First-principles data

An O atom (bonded to 2 In and 2 Ga; 3.42 Å from the defect) at interstitial H (charge -1; as H on metal; nearest metals Zn at 1.6 Å, In at 1.8 Å, Zn at 3.0 Å, Ga at 3.2 Å and In at 3.3 Å) in InGaZnO₄ (amorphous, quench rate = 270 K/ps) was studied in r2SCAN (remark: not checked against measurements; a learned potential made the glass; usually not the lowest form at this charge; includes a lasting rearrangement of the glass; without the cell's charged background, about 0.2 eV higher per unit of positive charge; with the core hole its sign may differ), where its initial-state contribution to the O 1s binding energy shift from the average over O atoms in the defect-free film equals -0.01 eV and its initial-state ΔBE(O 1s) vs. the same atom without the defect equals -0.04 eV. Within r2SCAN, an O atom (bonded to 2 In and 1 Ga; 3.47 Å from the defect) at interstitial H (charge -1; as H on metal; nearest metals In at 1.7 Å, In at 3.1 Å, In at 3.2 Å, Ga at 3.4 Å and Ga at 3.5 Å) in amorphous InGaZnO_x (In/Ga/Zn molar ratio 2/2/1) (remark: not checked against measurements; a learned potential made the glass; usually not the lowest form at this charge; includes a lasting rearrangement of the glass; without the cell's charged background, about 0.2 eV higher per unit of positive charge; with the core hole its sign may differ) is found to have an initial-state contribution to the O 1s binding energy shift from the average over O atoms in the defect-free film of -0.30 eV and an initial-state ΔBE(O 1s) vs. the same atom without the defect of -0.13 eV. An O atom (neighbours Ga at 1.85 Å (which has 4 O), Zn at 2.01 Å (4 O), Zn at 2.04 Å (3 O), Zn at 2.29 Å (4 O); 3.11 Å from the defect) at an O vacancy (charge 0; the missing O was bonded to 1 In and 2 Zn; nearest metals Zn at 1.6 Å, Zn at 1.7 Å, In at 1.9 Å, Zn at 3.0 Å and Zn at 3.0 Å) in amorphous In-Ga-Zn oxide (In:Ga:Zn = 1:3:6) was studied in r2SCAN (remark: not checked against measurements; a learned potential made the glass; with the core hole its sign may differ), where its initial-state contribution to the O 1s binding energy shift from the average over O atoms in the defect-free film equals 0.02 eV and its initial-state ΔBE(O 1s) vs. the same atom without the defect equals 0.37 eV. An O atom (bonded to 2 In and 1 Ga; 2.94 Å from the defect) at interstitial H (charge +1; as a hydroxyl; nearest metals Ga at 2.4 Å, In at 2.6 Å, In at 2.9 Å, In at 3.1 Å and In at 3.3 Å) in amorphous InGaZnO_x (In/Ga/Zn molar ratio 10/1/1) was studied in r2SCAN (remark: not checked against measurements; a learned potential made the glass; includes a lasting rearrangement of the glass; without the cell's charged background, about 0.2 eV higher per unit of positive charge; with the core hole its sign may differ), where its initial-state contribution to the O 1s binding energy shift from the average over O atoms in the defect-free film equals -0.51 eV and its initial-state ΔBE(O 1s) vs. the same atom without the defect equals -0.22 eV.